First-principles data

compound; symmetry; system; theory; result
GeSc2SeTe3; Imm2; biaxially strained by -3.6% in the (001) plane; PBE; "longest distance from Se to its first shell of neighbours 2.826 Å; strain normal to the (001) plane 2.823 %"
SnGe4SeTe4; Cm; biaxially strained by +2% in the (010) plane; r2SCAN; "longest distance from Te to its first shell of neighbours 3.456 Å; strain normal to the (010) plane -0.923 %"
Al5As4Sb; R3m; -; GFN1-xTB (tight binding); volume 22.4 Å³/atom
KAl2Ga; F-43m; -; r2SCAN; formation energy 0.32 eV/atom
ferroelectric LiTaO3; R3c; +2.4% biaxial strain in the (11-20) plane; vdW-DF-cx; hole mass (harmonic mean over directions) 1.826 m_e
potassium sodium silver oxide KNa2AgO2; I4mm; -; r2SCAN; "hole mass (harmonic mean over directions) 2.129 m_e; shear modulus (Hill average) 7.87 GPa; Young's modulus (Hill average) 22.24 GPa; elastic constant C11 73.95 GPa; elastic constant C12 13.53 GPa"
tin germanide SnGe3; P3m1; biaxially strained by +0.5% in the (11-20) plane; GFN1-xTB (tight binding); "energy relative to the unstrained cell 0.453 meV/atom; mean in-plane stress, positive in tension 0.541 GPa"
intermetallic MgAg6; I4/mmm; -; vdW-DF-cx; density of states within about 0.2 eV of the Fermi level 0.281 states/eV per atom